Simulation summary

With PET-MAD-S 1.6 (machine-learned potential), we obtain for the (100) face of tetragonal SrSnS2F (#129) (7.8 Å thin film) a surface energy of 0.46 J/m².